First-principles data

Within r²SCAN+rVV10, pseudomorphic Co on bare TiN(100) is found to have an epitaxial strain relative to bcc (100) at the same volume per atom (positive = tensile) of 8.2 %.
the insertion channel of the gas-phase SiH2 + AlCl3 reaction leading to Al(SiH2Cl)Cl2 was studied in ωB97X-D3(BJ), where its 298 K reaction entropy at 1 bar equals -136.4 J/(mol K) and its zero-point energy correction to the reaction enthalpy equals 15.6 kJ/mol.
The reaction HCl(g) → HCl(surface, split or whole) on α-quartz SiO2(0001) with an initial geminal silanol density of 9.7 OH nm⁻², following HCl adsorption at 0.7 nm⁻² (lateral cell area of 1.44 nm²) was studied in HSE06//r²SCAN+rVV10 (remark: not checked against measurements), where its mean reaction energy between zero coverage and this coverage equals -0.17 eV.
Within harmonic transition-state theory on optB88-vdW//rev-vdW-DF2, the surface reaction Ni(CH3N(CH3)CH2C(CH3)O)(ads) → Ni(ads) + CH3N(CH3)CH2C(CH3)O(ads) on NiSi2(111) (Si termination) (remark: the same calculation in rev-vdW-DF2 missed its lab check on barriers; the surface itself rearranges; an earlier saddle may be higher) is found to have a log10 of the forward rate constant in s⁻¹ at 200 °C of 7.4, a log10 of the forward rate constant in s⁻¹ at 300 °C of 8.4, a log10 of the forward rate constant in s⁻¹ at 400 °C of 9.1 and a common logarithm of the rate constant of the back reaction in s⁻¹ per site, at 300 °C and unit coverages of 9.6.